Simulation summary

TASK gives an N atom on the Si site of a Si dangling bond backed by three C, near the interface of SiO$_{2}$ on 4H-SiC(11$\bar{2}$0) (interface 2, depth 0.8 Å on the 4H-SiC side) (remark: one site in one model; one charge is only metastable; the same calculation in HSE06 missed its lab check) a (+2/+1) charge transition level above the VBM of 4H-SiC of -0.13 eV.